Calculations on Al on Si's site next to C on Si's site in 4H-SiC (space group P63mc) (4H polytype, charge -1, C1 symmetry) with HSE06 at r²SCAN's lattice yield a ⟨d(C–C)⟩ over 3 C neighbors of the defect C of 1.653 Å.